Computed values

PBE gives La2ReO5 in P4/n a calculated band gap of 0.85 eV.